Q: What does r²SCAN give for tetragonal LiRe$_4$O$_{12}$ (space group I4/mmm, #139)?
A: The mass per unit volume is 7.66 g/cm3, the formation energy ΔE$_{cp}$ relative to the most competing phases is 27 meV/atom, the cohesive energy (E$_{coh}$) is 5.67 eV/atom and the electronic DOS g(E$_F$) is 0.27 per eV per atom.